First-principles data

compound, symmetry, method, real part of the dielectric function at 633 nm, imaginary part of the dielectric constant at a wavelength of 633 nm
Sr2CaAu6, "P6/mmm, no. 191", DFT-r2SCAN, -4.3, 12
Zr2RuZn, "P4/mmm, no. 123", DFT-r2SCAN, 3.2, 27
ZrNbHgC, "P-3m1, no. 164", DFT-r2SCAN, 0.05, 20
La2AgSn3, "Fmmm, no. 69", DFT-r2SCAN, 0.72, 20
Nb12Pt3In, "Pmmm, no. 47", DFT-r2SCAN, -6.6, 33
Sc2N, P63mc, DFT-r2SCAN, 0.66, 5.1
CoGa2, "I4/mmm, no. 139", DFT-r2SCAN, -0.69, 15
Rh7Bi4S4, "C2/m, no. 12", DFT-r2SCAN, 4.3, 20